PdAu$_3$Cu$_3$Sn$_5$ (No. 8), neutral copper monovacancy (next to 1 Au, 1 Cu, 1 Pd and 5 Sn), 36-atom supercell by r²SCAN -> average outward breathing displacement of the defect's nearest neighbours -0.036 Å, largest displacement of a host atom 0.175 Å
Li$_2$AuGe (No. 216), neutral gold monovacancy, 32-atom supercell by r²SCAN -> average outward breathing displacement of the defect's nearest neighbours -0.117 Å, largest displacement of a host atom 0.248 Å
ThOI$_2$ (No. 160), neutral oxygen monovacancy, 28-atom supercell by r2SCAN+D3(BJ) -> average outward breathing displacement of the defect's nearest neighbours 0.148 Å, largest displacement of a host atom 0.148 Å
Fe$_7$Ga (No. 139), neutral gallium monovacancy, 32-atom supercell by r²SCAN -> average outward breathing displacement of the defect's nearest neighbours -0.136 Å, largest displacement of a host atom 0.136 Å
Y4RuIr (C2/c), neutral Ru vacancy, 24-atom cell by r²SCAN -> average outward breathing displacement of the defect's nearest neighbours 0.059 Å, largest displacement of a host atom 0.329 Å
TiRuZn (No. 107), neutral zinc monovacancy, 27-atom supercell by r²SCAN -> average outward breathing displacement of the defect's nearest neighbours -0.062 Å, largest displacement of a host atom 0.370 Å
GeSe$_2$ (No. 122), neutral selenium-on-germanium antisite defect, 30-atom supercell by r²SCAN -> average outward breathing displacement of the defect's nearest neighbours 0.127 Å, largest displacement of a host atom 0.506 Å
Sr$_2$Mg$_2$Sb$_3$ (No. 2), neutral strontium monovacancy (11-fold site), 28-atom supercell by r²SCAN -> average outward breathing displacement of the defect's nearest neighbours -0.001 Å, largest displacement of a host atom 0.166 Å
Ti5Nb2C6N (P1), neutral N-on-C antisite (site 4 of 6), 28-atom cell by r²SCAN -> average outward breathing displacement of the defect's nearest neighbours 0.012 Å, largest displacement of a host atom 0.025 Å
SrCaHgP$_2$ (No. 36), neutral calcium-on-strontium antisite defect, 30-atom supercell by r²SCAN -> average outward breathing displacement of the defect's nearest neighbours -0.052 Å, largest displacement of a host atom 0.088 Å
Sc$_9$Al$_3$N$_2$ (No. 164), neutral scandium monovacancy (13-fold site), 28-atom supercell by r²SCAN -> average outward breathing displacement of the defect's nearest neighbours 0.056 Å, largest displacement of a host atom 0.161 Å
Mg$_4$Pd$_3$Au (No. 166), neutral palladium-on-gold antisite defect, 32-atom supercell by r²SCAN -> average outward breathing displacement of the defect's nearest neighbours -0.031 Å, largest displacement of a host atom 0.032 Å
V2FeGa (Ama2), neutral V-on-Ga antisite, 32-atom cell by r²SCAN -> average outward breathing displacement of the defect's nearest neighbours -0.009 Å, largest displacement of a host atom 0.042 Å
Ba$_5$RhAu$_2$ (No. 55), neutral rhodium monovacancy, 32-atom supercell by r²SCAN -> average outward breathing displacement of the defect's nearest neighbours 0.116 Å, largest displacement of a host atom 0.134 Å
Mg2ScAu4Al (R-3m), neutral Al vacancy, 32-atom cell by r²SCAN -> average outward breathing displacement of the defect's nearest neighbours 0.091 Å, largest displacement of a host atom 0.113 Å
PdGeTe (P213), neutral Te-on-Ge antisite, 24-atom cell by r²SCAN -> average outward breathing displacement of the defect's nearest neighbours 0.097 Å, largest displacement of a host atom 0.138 Å